Computed values

Formula	Space group	System	Functional	Remark	Result
zinc-blende InP	F-43m	F on P's site, charge +2, F relaxed off the site, no free-carrier scattering, 1e20 defects/cm³	r2SCAN + T-matrix and Boltzmann transport	this method missed its lab check on dopants that give free carriers; the defect's scattering is probably a little low; rough, as a distortion around the defect is nearly unstable	reduction of the lattice thermal conductivity at 300 K 79 %; added thermal resistivity at 300 K 58 m K/kW
Sn–Cs pair (neutral atoms, isolated)	-	lowest electronic state identified	scalar-relativistic r2SCAN	-	highest occupied orbital energy (0.35 Å apart) -2.60 eV; highest occupied orbital energy (0.4 Å apart) -3.12 eV; highest occupied orbital energy (0.45 Å apart) -5.79 eV; highest occupied orbital energy (0.5 Å apart) -6.26 eV; highest occupied orbital energy (0.6 Å apart) -4.43 eV; highest occupied orbital energy (0.7 Å apart) -3.76 eV
gaseous MoOS2	-	name: oxodisulfidomolybdenum	ωB97M-V without VV10//ωB97X-D3(BJ)	not checked against measurements	mean static electronic polarizability 13.0 Å³
otherwise H-passivated Si(001)-(2×1) surface	-	band of the antisymmetric deformation of SiH3 bonded to Ge (2 modes per cell) at the reacting site after the step SiH3CH3(g) → SiH3* + CH3* (at the two atoms of one dimer (bare Ge and bare Ge)), lateral cell size 2.4 nm²	r2SCAN+rVV10	the product may have lower forms	harmonic wavenumber (intensity-weighted mean) 939 cm-1; harmonic wavenumber with D in place of H 673 cm-1
zinc-blende Si0.5Ge0.5	F-43m	Si vacancy (V_Si), chemically ordered alloy, defect charge -1, total spin 3/2, approximate point group Td	DD-PBE0 on HSE06 geometries	-	net spin on all the Ge atoms 1.92 electrons; net spin on all the Si atoms 1.08 electrons
NiI(a) → Ni(a) + I(a) dissociation step on the Si-terminated NiSi2(111) facet	-	-	RPBE//rev-vdW-DF2	-	activation barrier from the adsorbed reactant 0.50 eV
pristine surface of amorphous InGaZnO4	-	W atom (bonded to 6 C, and to Ga of the surface) of intact adsorbed W(CO)6, coverage = 0.86/nm2	PBEsol ΔSCF on r2SCAN+rVV10 geometries	its lab check passed, but had no case like this; one small patch, and a learned potential made the glass; its calibration, in a metal, may not carry over; a bond of the surface opens; less sure for a transition metal in a compound	core-level W 4f7/2 binding energy (from the vacuum level of the adsorbate-free surface, calibrated to one measured line) 37.79 eV
the reaction CHNH* → CH* + NH* on Si-terminated C54-TiSi2(111)	-	-	RPBE//rev-vdW-DF2	the surface itself rearranges	activation barrier from the adsorbed reactant 1.14 eV
reaction Mo(CH3C(CH2)(CH3)N)* → Mo* + CH3C(CH2)(CH3)N* on Mo/N-terminated β-Mo2N(001)	-	-	RPBE//rev-vdW-DF2	the barrier may be too low, as DFT didn't follow the whole path	activation barrier from the adsorbed reactant 0.86 eV
a-Si3N4 with 4.3 NH2/nm² and 4.3 NH/nm²	-	reaction N-H* + HfCl4 → N-HfCl3* + HCl at a full inhibitor layer of butyltrihydroxysilane (bound by Si(nBu)(OH)3 + NH2* → SiC4H11O3* + NH3; 3.4 per nm²), lateral cell area: 1.16 nm²	optB88-vdW//r2SCAN+rVV10	not checked against measurements; its edge-sharing tetrahedra may be unusually reactive; one patch of a glass that a learned potential made; the slab has a lower form	reaction energy (from the separated reactants to the adsorbed products) 0.99 eV
pristine Mo(110)	-	reaction [C4H9S]* + Hf(NMe2)4 → NMe2* + [C4H9S]Hf(NMe2)3 (Hf(NMe2)4 = tetrakis(dimethylamido)hafnium) at a full inhibitor layer of butanethiol (bound by BuSH → C4H9S* + ½ H2; 5.9 per nm²), less one molecule per cell,, lateral cell area: 1.54 nm²	rev-vdW-DF2//r2SCAN+rVV10	not checked against measurements; from a constrained structure, not a true saddle	transition-state energy (relative to the separated reactants) 5.11 eV; activation barrier (from the adsorbed state) 5.62 eV
In-Zn-O in the amorphous phase (In:Zn at. ratio 1:3)	-	Zn atom (bonded to 5 O; 3.01 Å from the defect) at interstitial H (charge -1; as H on metal; nearest metals Zn at 1.7 Å, Zn at 1.8 Å, Zn at 2.5 Å, Zn at 2.6 Å and Zn at 3.0 Å)	r2SCAN meta-GGA	not checked against measurements; a learned potential made the glass; usually not the lowest form at this charge; includes a lasting rearrangement of the glass; without the cell's charged background, about 0.2 eV higher per unit of positive charge; with the core hole its sign may differ	initial-state Zn 1s binding-energy shift (relative to its element's mean in the defect-free film) -0.17 eV; initial-state Zn 1s binding-energy shift (relative to the same atom without the defect) 0.05 eV
Tl–Bi pair (neutral atoms, isolated)	-	lowest electronic state located, positive if the negative end points away from Bi	scalar-relativistic r2SCAN	-	dipole moment (1 Å apart) -0.08 D; dipole moment (1.1 Å apart) 0.52 D; dipole moment (1.2 Å apart) 0.37 D; dipole moment (1.3 Å apart) 0.07 D; dipole moment (1.4 Å apart) -0.22 D; dipole moment (1.5 Å apart) -0.48 D
gas-phase cleavage of the parent ion PH(OH)⁺ into the fragment ion P(OH)⁺ and atomic H	-	-	ωB97M-V//ωB97X-D3(BJ)	not checked against measurements	dissociation energy at 0 K 3.23 eV
Cl substituting for Ti at the coincidence interface of C54 TiSi2(001) with bcc Ta(110)	-	one impurity atom per 1.18 nm², supercell of 6:15 surface unit cells, 10.7° in-plane rotation, 1.6% and 0.2% strain applied to tantalum, indexed with a < b < c	r2SCAN meta-GGA	not checked against measurements; an idealized interface, with no sites tried inside the Ta	segregation energy from a substitutional site in bulk TiSi2 (negative if bound) (most stable site) -3.75 eV
wurtzite AlN	-	vacancy-C pair (V_N–C_N), charge +3, spin 1/2, about Cs symmetry, nucleus: Al with 3 N at 1.87 to 1.88 Å and 1 C at 2.08 Å, 2.08 Å from the atom with the most spin, mean of 2 alike	PBEsol on HSE06 geometries	-	quadrupole coupling eQVzz/h of ²⁷Al 7.90 MHz; net spin on the atom (in its Voronoi cell) 0.046 electrons
C–Sc pair (neutral atoms, isolated)	-	lowest-energy electronic solution found, vs. two non-interacting atoms	scalar-relativistic Hartree-Fock	not checked against measurements	interaction energy (0.8 Å apart) 64.46 eV; interaction energy (0.9 Å apart) 37.26 eV; interaction energy (1 Å apart) 22.37 eV; interaction energy (1.1 Å apart) 13.59 eV; interaction energy (1.2 Å apart) 8.398 eV; interaction energy (1.3 Å apart) 5.249 eV
the aqueous cleavage of the Si-N bond of Si(CH3)2(NH2)-NHSiH3 (a cluster model of SiCN) by F⁻	-	3 further explicit waters, etchant at 1 mol/L, associative path	LC-ωPBE-D3(BJ)/SMD//B3LYP-D4	this method missed its lab check	Gibbs energy of the reactant complex relative to the separated reactants (25 °C) 24.5 kJ/mol; Gibbs energy of the first transition state relative to the separated reactants (Si-F forms, 25 °C) 95.5 kJ/mol; Gibbs energy of the intermediate relative to the separated reactants (adduct, 25 °C) 89.2 kJ/mol; Gibbs energy of the second transition state relative to the separated reactants (Si-N breaks and H transfer, 25 °C) 102.1 kJ/mol; Gibbs energy of the product complex relative to the separated reactants (25 °C) 61.8 kJ/mol
a-In2O3 with interstitial O	-	at a site where it rests at charge 0 as a peroxide ion, with O bonded to In at 2.16 Å, In at 2.22 Å, and O bonded to In at 2.11 Å, In at 2.33 Å, In at 2.53 Å, Fermi level at the conduction band minimum, against ½O2	HSE06 hybrid DFT	a learned potential made the glass; not checked against measurements, and a related check on crystals missed; a single hole may be bound too weakly; one site in one model	formation energy (charge -1) 0.91 eV
Zr3O	R32	DFT-r2SCAN optimised crystal structure	HSE06 hybrid DFT	-	product ρλ of resistivity and mean free path (constant mean free path, along a) 64.1 ×10⁻¹⁶ Ω m²; product ρλ of resistivity and mean free path (constant mean free path, along c) 30.2 ×10⁻¹⁶ Ω m²; product ρλ of resistivity and mean free path (constant mean free path, from the conductivity's mean over directions) 46.7 ×10⁻¹⁶ Ω m²
monoclinic Hf0.5Zr0.5O2, space group P21/c, with La on 6.25% and Ta on 6.25% of cation sites	-	zero external stress, random alloy modelled by one Hf14Zr14La2Ta2O64 SQS	r2SCAN+rVV10	-	monoclinic angle 98.8 degrees; volume per cation site 35.22 Å³
In-Ga-O in the amorphous phase (In:Ga at. ratio 1:5)	-	O atom (bonded to 2 In and 2 Ga; 3.95 Å from the defect) at interstitial H (charge -1; as a hydroxyl; nearest metals Ga at 2.4 Å, Ga at 2.7 Å, In at 2.7 Å, Ga at 2.9 Å and Ga at 3.6 Å)	LAK on r2SCAN geometries	such values missed their lab check; a learned potential made the glass; metals trap two of the electrons, and in HSE06 such forms are almost never as stable as charge +1; includes a lasting rearrangement of the glass; the sign means little, as η is near 1	quadrupole coupling C_Q of ¹⁷O -4.05 MHz
one Kr atom on free-standing graphene with a ten-atom hole (two fused rings) whose 8 rim atoms each carry one H	-	-	transition-state theory on r2SCAN+rVV10	not checked against measurements; rough, by a factor of ten or more; no tunnelling	log10 of the rate of crossing the barrier through the sheet in s⁻¹ (per opening, from the gas at 1 bar, 25 °C) -1.4; log10 of the prefactor for crossing the barrier through the sheet in s⁻¹ (per opening, from the gas at 1 bar, 25 °C) 5.9; log10 of the rate of crossing the barrier through the sheet in s⁻¹ (per opening, from the gas at 1 bar, 400 °C) 2.9; log10 of the prefactor for crossing the barrier through the sheet in s⁻¹ (per opening, from the gas at 1 bar, 400 °C) 6.1
bulk non-polar orthorhombic (Pbcn) Hf0.5Zr0.5O2	-	-	PBEsol on r2SCAN+rVV10 geometries	not checked against measurements	energy relative to the bulk monoclinic (P21/c) phase 146.6 meV per cation